ordered Mg0.8Cd0.2S (space group P3m1, no. 156) was studied in r2SCAN (remark: signs depend on the cell's orientation), where its piezoelectric coefficient d15 equals 10.2 pC/N, its piezoelectric coefficient d22 equals -0.5 pC/N, its piezoelectric coefficient d31 equals 5.5 pC/N and its piezoelectric coefficient d33 equals -11.8 pC/N.

Within r2SCAN, the S 2p core level of Ag6SiO4(SO4) (space group I41/amd) (reference: 2H-TaS2, in space group 194) is found to have an electron binding energy with the valence band edge Ev taken as zero of 168.06 eV, a XPS binding energy shift of 7.25 eV, an initial-state contribution to the core-level shift of 5.71 eV and a final-state contribution to the core-level shift of 1.54 eV.